Simulation summary

- Nb4SiC2 in Cmcm, neutral Nb vacancy (4-fold site), 42-atom cell, from the pure elements: r2SCAN+SOC (remark: doubtful: it includes the strain energy of another functional's geometry) formation energy 4.29 eV